Crystal, Symmetry, System, Functional, Remark, "Hole-capture cross section of the 0 charge state at 150 K, direct multiphonon process [cm²]"
HfZrO4, Pc, "Y on Hf's site, net spin 2 μB at charge +1 and 1 μB at charge 0, in a metastable form at charge 0", HSE06 + one-dimensional multiphonon theory, "the same atoms are lower as another defect; the host also self-traps holes; from an extrapolated curve; such values missed their lab check badly, and real capture can be far faster", 4.5e-15